Calculated properties

compound; symmetry; case; method; remark; result
Ag₂SnFCl₅; I4mm; -; PET-MAD-S 1.6 (machine-learned potential); -; volume 29 Å³ per atom
fluorite-type CoSi2; Fm-3m; Na substituting for Si, 1 in 16; hybrid DFT (HSE06); -; substitution energy 3.7 eV
Sn₂Ge₃Si₇; Pm; point defect Si_Sn (q = 0) (next to 4 Si), 24-atom supercell, referenced to the pure elements; DFT (PBEsol); -; defect formation energy -0.3 eV
PtSi₃P₂; P1; point defect B_Si (site 1 of 6), 8.33% B substitution; hybrid DFT (HSE06); -; "computed widest gap near the Fermi level 0.819 eV; computed gap between filled and empty levels 0.000 eV"
Ta2Co2AlSb; I-42d; -; r2SCAN+rVV10; doubtful; mean electron mass 1.22 electron masses
WCu₄Al₃; -; slab model of the (110) surface, thickness ≈ 8 Å, Ta substituted for the outermost Al; BEEF-vdW; -; density of states within about 0.2 eV of the Fermi level 0.672 states/eV per atom
Ba4PbAt4; C2/m; (001) surface, 10.6 Å film; N12-SX; -; ionization potential 3.3 eV
Ce₃Pt₄Ge₂Si₂; Immm; -; DFT (PBEsol); -; "lattice constant a 3.990 Å; lattice constant b 4.195 Å; lattice constant c 25.06 Å; density 11.10 g/cm³; mean distance to the nearest neighbour 2.601 Å; mean distance from Ce to its 12 nearest neighbours 3.161 Å"
NbFe₄Pd; F4̄3m; point defect Fe_Pd (q = 0), 24-atom supercell, referenced to the pure elements; DFT (PBEsol); -; defect formation energy 0.4 eV
HfZr₂SiC₄; P3m1; (112̄0) surface plane, 8.6 Å thin film; DFT (PBEsol); -; electron affinity 2.7 eV
Ba₂GeP₂; P2₁/c; point defect In_Ge, 1 in every 8 substituted; SevenNet-0 (machine-learned potential); -; substitution energy 0.3 eV
Pd₃Te₄; R3̄m; -; DFT (LDA); -; density of states within about 0.2 eV of the Fermi level 0.420 states/eV per atom
CoNiCu₃; -; slab model of the (112̄0) surface, thickness ≈ 7 Å, Ru substituted for the outermost Co; BLYP; -; "density of states within about 0.2 eV of the Fermi level 0.801 states/eV per atom; spin polarisation near the Fermi level -42.93 %; largest spin moment on one atom 1.582 μB"
ScPdAuZn; F4̄3m; (110) surface plane, 6.8 Å thin film; DFT (r2SCAN); doubtful: the k-mesh, or the interpolation on it, may be too coarse; density of states within about 0.2 eV of the Fermi level 0.590 states/eV per atom
Ti₅O₂; C2/c; -; DFT (PBEsol); -; bulk modulus 178 GPa
Nb₂RuB₂; P4/mnc; point defect Ga_B, 1 in every 16 substituted; hybrid DFT (HSE06); -; substitution energy 2.2 eV